Calculated properties

Compound & Symmetry & Method & DOS near E$_F$ (about ±0.2 eV) [states/eV per atom] \\
\hline
Mo$_4$RhPt$_2$Ni & Amm2 & TPSS & 1.014 \\